Compound; Space group; System; Method; Remark; Result
In5P2As2Sb; Cm; +1.6% uniaxial strain along [100]; HISS+SOC; -; "calculated smallest direct gap 0.702 eV; energy relative to the unstrained cell 2.308 meV/atom; uniaxial stress, positive in tension 1.659 GPa"
Ir3Fe; P4/mmm, no. 123; (001) in-plane biaxial strain of +2.25%; HSE06; -; calculated band gap 0.00 eV
CaMn2NAs; Cmcm; -; r2SCAN; -; formation energy -0.89 eV/atom
CsRbLi2Hg2Te4; Cmm2; -; HSE06; doubtful: it includes the strain energy of another functional's geometry; energy of mixing from CsLiHgTe2 and RbLiHgTe2 in the Cmme structure 1.247 meV/atom